- [PbF2(OH)]- in aqueous media, three-coordinate pyramidal, singlet: B3LYP-D4/C-PCM with 12 explicit outer waters mean bond length ⟨Pb–F⟩ 2.312 Å, ⟨r(Pb–OOH)⟩ 2.252 Å, number of H-bonds donated by the solute to the outer waters 1, hydrogen-bond number NHB (donor: outer waters, acceptor: solute) 7